{"formula": "Ba₂Y₂S₅", "sg": "P2₁/m", "xc": "r2SCAN", "formation energy per atom [eV per atom]": -2.43}
{"formula": "Au₂GaSi₂", "sg": "C2/m", "xc": "r2SCAN", "density ρ [g/cm^3]": 9.04, "energy above the convex hull of competing phases [meV atom⁻¹]": 19, "atomisation energy per atom [eV per atom]": 3.88, "density of states at the Fermi energy [per eV per atom]": 0.17}
{"formula": "Ba₆Hf₃TaMoTcO₁₈", "sg": "P4mm", "xc": "r2SCAN", "bulk elastic modulus [GPa]": 172}
{"formula": "Ti3O5", "sg": "Cm", "xc": "r²SCAN+U", "elastic shear modulus [GPa]": 66, "Young's modulus E [GPa]": 175}